InGaZnO4 in the amorphous state, Ga atom (bonded to 5 O; 3.54 Å from the defect) at an O vacancy (charge 0; the missing O was bonded to 1 In, 1 Ga and 1 Zn; nearest metals In at 1.4 Å, Ga at 1.6 Å, Zn at 2.3 Å, Zn at 2.8 Å and Zn at 3.0 Å); HSE06 on r²SCAN geometries (remark: such values missed their lab check; a learned potential made the glass); quadrupole coupling C_Q of ⁷¹Ga 21.6 MHz